[HSE06] potassium silver gold selenide (K2AgAuSe2) in P-6m2, no. 187 (remark: without LO-TO splitting): highest zone-center phonon frequency = 159 cm⁻¹
[HSE06] La2PtAu in Pmc21 (remark: doubtful: it includes the strain energy of another functional's geometry): formation energy = -1.07 eV per atom
[SevenNet-l3i5 (machine-learned potential)] CeTeF in P63/mmc: formation energy = -2.55 eV per atom
[PBEsol] hafnium tantalum silicide (Hf3Ta3Si4) in Amm2, no. 38, +2% uniaxial strain along [100]: density of states within about 0.2 eV of the Fermi level = 0.309 states/eV per atom, energy relative to the unstrained cell = 3.825 meV/atom, uniaxial stress, positive in tension = 3.911 GPa
[r2SCAN] Ag2HgPbS2Te2 in C2, no. 5, -1% uniaxial strain along [010]: lattice constant a = 13.87 Å, lattice constant b = 6.091 Å, lattice constant c = 6.241 Å, density = 6.600 g/cm³, mean distance to the nearest neighbour = 2.605 Å, shortest distance from Pb to its first shell of neighbours = 2.586 Å
[rVV10] lithium rhenium chloride (Li2ReCl6) in P-31m, no. 162 (remark: not the ground state): bulk modulus = 19 GPa
[HISS] intermetallic ZrPd6Ga in Cmmm, no. 65, Cmmm order (remark: doubtful: it includes the strain energy of another functional's geometry): energy relative to the P4/mmm order = 30.76 meV/atom
[PET-MAD-S 1.6 (machine-learned potential)] Hg2Be3S4Se in I-4m2, no. 119: bulk modulus = 76 GPa
[SG4] ordered Hg0.6Zn0.4Te in R-3m, no. 166 (remark: doubtful: the k-mesh, or the interpolation on it, may be too coarse): density of states within about 0.2 eV of the Fermi level = 0.527 states/eV per atom
[r2SCAN] MgZn6S6Se in R3m, no. 160, +2% biaxial strain in the (0001) plane: mean electron effective mass = 0.19 electron masses
[HSE06+D3(BJ)] lithium gallium selenide (LiGaSe2) in P4/nmm, no. 129, Pccm order with 0% unlike pairs: computed band gap = 0.00 eV [experiment: LiGaSe2 (Pna21): band gap 3.65 eV (single crystal, 298 K)]
[GFN1-xTB (tight binding)] In3PAs2 in Pm, no. 6, Pm order with 44% unlike pairs: bulk modulus = 58 GPa